Calculated properties

## gas-phase ion-pair formation e⁻ + Ru(allyl)2(CO)2 → Ru(allyl)(CO)2⁻ + allyl⁺ + e⁻
r²SCAN-D4//ωB97X-D3(BJ) results
remark: not checked against measurements
thermochemical threshold energy at 0 K: 8.70 eV